Compound  Symmetry  Case  Method  Result
RbK3Au2P2  Pm  Sr substituting for K (site 2 of 3), 1 in 12  r2SCAN meta-GGA  a-axis length 6.131 Å; lattice parameter b 6.168 Å; length of lattice vector c 6.228 Å; average distance from the dopant site to its 15 nearest neighbors 3.674 Å; atomic volume change ΔΩ/Ω0 -1.748 %
Ag7 Cu2  P1̄  -  r2SCAN meta-GGA  a-axis length 4.933 Å; lattice parameter b 4.941 Å; length of lattice vector c 6.194 Å; density 10.14 g/cm³; mean nearest-neighbor separation 2.712 Å; minimum interatomic distance 2.667 Å
Ge2 Se3 Sn2 Te1  Pm  bismuth at the selenium position (site 4 of 6), 1 in 12  r²SCAN+rVV10  a-axis length 9.386 Å; lattice parameter b 4.027 Å; length of lattice vector c 11.37 Å; average distance from the dopant site to its 3 nearest neighbors 2.889 Å; atomic volume change ΔΩ/Ω0 0.579 %
S1 Sb2 Se1 Te1  -  freestanding sheet  GGA-PBEsol  a-axis length 4.036 Å; lattice parameter b 6.982 Å; geometric thickness (center to center of the outermost atoms) 6.978 Å
Ge1 O2 Sn1  P4/nmm  -  r²SCAN+rVV10  a-axis length 3.678 Å; length of lattice vector c 9.099 Å
Ge2 S1 Te1  P2₁/m  -  HSE06 hybrid DFT  a-axis length 5.979 Å; lattice parameter b 4.017 Å; length of lattice vector c 8.353 Å; density 5.105 g/cm³; mean nearest-neighbor separation 2.579 Å; ∠(a, c) of the conventional cell 98.59 °
Ni2 P1 Te2  P6₃/mmc  iron at the nickel position, 1 in 12  r²SCAN+D3(BJ)  a-axis length 3.558 Å; length of lattice vector c 17.60 Å; average distance from the dopant site to its 7 nearest neighbors 2.400 Å; atomic volume change ΔΩ/Ω0 -0.035 %
In1 Sb1 Sn2 Te5  P2₁  -  r²SCAN+rVV10  a-axis length 4.324 Å; lattice parameter b 14.17 Å; length of lattice vector c 9.972 Å; density 6.174 g/cm³; mean nearest-neighbor separation 2.891 Å; ∠(a, c) of the conventional cell 101.7 °
Ag3 Hf1 Na1 S4  P4̄3m  -  r2SCAN meta-GGA  a-axis length 6.108 Å
Ga2AlN3  Cc  Mn substituting for Al, 1 in 6  r2SCAN meta-GGA  a-axis length 9.480 Å; lattice parameter b 5.494 Å; length of lattice vector c 6.046 Å; average distance from the dopant site to its 4 nearest neighbors 1.967 Å; atomic volume change ΔΩ/Ω0 0.786 %
Ag1 Au15 In4  P4/mmm  zinc at the indium position (site 2 of 2), 1 in 8  GGA-PBEsol  a-axis length 4.153 Å; length of lattice vector c 20.34 Å; average distance from the dopant site to its 12 nearest neighbors 2.876 Å; atomic volume change ΔΩ/Ω0 -0.909 %
Cd3 Mg3 S2 Se4  P3m1  -  HSE06 hybrid DFT  a-axis length 4.227 Å; length of lattice vector c 20.52 Å
cubic Sc2O3  Ia-3  Ta substituting for Sc (site 1 of 2), 1 in 16  GGA-PBEsol  a-axis length 9.795 Å; average distance from the dopant site to its 6 nearest neighbors 2.084 Å; atomic volume change ΔΩ/Ω0 0.201 %
SrMg9Y2  C2/m  -  GGA-PBEsol  a-axis length 10.51 Å; lattice parameter b 6.074 Å; length of lattice vector c 10.48 Å
As1 Ga5 In3 P7  Pmm2  zinc at the gallium position (site 4 of 5), 1 in 10  r2SCAN meta-GGA  a-axis length 3.950 Å; lattice parameter b 3.979 Å; length of lattice vector c 22.88 Å; average distance from the dopant site to its 4 nearest neighbors 2.400 Å; atomic volume change ΔΩ/Ω0 -0.260 %
rhombohedral BiFeO3  R3c  Zr substituting for Fe, 1 in 8  r2SCAN meta-GGA  a-axis length 5.635 Å; length of lattice vector c 13.98 Å; average distance from the dopant site to its 6 nearest neighbors 2.094 Å; atomic volume change ΔΩ/Ω0 2.942 %
Cd7 Mg1 S1 Se7  P3m1  gallium at the cadmium position (site 6 of 7), 1 in 21  r2SCAN meta-GGA  a-axis length 4.299 Å; length of lattice vector c 28.03 Å; atomic volume change ΔΩ/Ω0 -0.213 %
ZrTaN3  Pnma  -  HSE06 hybrid DFT  a-axis length 5.711 Å; lattice parameter b 3.086 Å; length of lattice vector c 12.03 Å; density 9.840 g/cm³; mean nearest-neighbor separation 2.107 Å; minimum interatomic distance 2.057 Å
In3 N2 P1  P1  -  r2SCAN meta-GGA  a-axis length 3.730 Å; lattice parameter b 6.137 Å; length of lattice vector c 9.935 Å
Co2 Hf1  Fd3̄m  molybdenum at the cobalt position, 1 in 16  GGA-PBEsol  a-axis length 6.812 Å; average distance from the dopant site to its 6 nearest neighbors 2.417 Å; atomic volume change ΔΩ/Ω0 2.450 %
monoclinic As₂Se₃  -  silicon at the arsenic position (site 2 of 2), 1 in 16  r²SCAN+D3(BJ)  a-axis length 4.254 Å; lattice parameter b 10.09 Å; length of lattice vector c 12.78 Å; average distance from the dopant site to its 3 nearest neighbors 2.289 Å; atomic volume change ΔΩ/Ω0 -0.235 %
TaPt3Se6Te2  P3m1  -  r²SCAN+D3(BJ)  a-axis length 3.730 Å; length of lattice vector c 23.09 Å
Au4 Ba3 Cu2  C2/m  iron at the copper position, 1 in 6  r2SCAN meta-GGA  a-axis length 11.91 Å; lattice parameter b 4.636 Å; length of lattice vector c 9.204 Å; average distance from the dopant site to its 3 nearest neighbors 2.592 Å; atomic volume change ΔΩ/Ω0 0.654 %
Ag2 Ge1 Mg1 S4  Pmn2₁  lead at the silver position, 25% Pb  r2SCAN meta-GGA  a-axis length 7.698 Å; lattice parameter b 7.388 Å; length of lattice vector c 6.658 Å; average distance from the dopant site to its 4 nearest neighbors 2.840 Å; atomic volume change ΔΩ/Ω0 5.527 %